DFT results

Task: estimate the r2SCAN+rVV10 result for magnesium manganese tin oxide (MgMn2SnO6) in R3, rhombohedral.
Answer: theoretical max. energy gap near E_F 0.914 eV and theoretical energy gap between occupied and unoccupied states 0.346 eV